First-principles data

1. In2Ga2NAs3 in R3m: DFT (PBE) formation energy -0.12 eV/atom
2. CaBGeN in P4/nmm: DFT (PBEsol) formation energy -0.56 eV/atom
3. TiNbMoSi6 in P2: DFT (r2SCAN) (remark: doubtful: it includes the strain energy of another functional's geometry) formation energy -0.50 eV/atom
4. TaSi5C6 in P3m1: DFT (r2SCAN) (remark: doubtful: it includes the strain energy of another functional's geometry) formation energy -0.22 eV/atom
5. AgC12 in P6/mmm: DFT-LDA formation energy 0.22 eV/atom
6. Ca3Au8 in Im-3m: DFT-LDA (remark: doubtful: it includes the strain energy of another functional's geometry) formation energy -0.49 eV/atom
7. TaFeAs in Pnma: DFT (PBE) formation energy -0.39 eV/atom
8. SnCdGe2N4 in Cm: vdW-DF (remark: doubtful: it includes the strain energy of another functional's geometry) formation energy 0.24 eV/atom